{"formula": "LaMnCoGe2(001) surface", "sg": "I-4m2, #119", "case": "outermost layer a half layer of La, subsurface Ge", "xc": "r²SCAN", "La surface-atom displacement along the outward normal, referenced to the slab center [Å]": -0.33}
{"formula": "MgZn2Te3", "sg": "Cc", "case": "Zn on Te's site, site 4a at 0.37 0.24 0.63, in the growth that favours it most", "xc": "r2SCAN+rVV10 with HSE06 band edges", "formation energy (charge -4, Fermi level at VBM) [eV]": 12.26}